First-principles data

DFT-PBEsol run on ScAgHfS4 (space group Imma), -3% uniaxial strain along [010] finished: cell volume per atom = 21 A^3/atom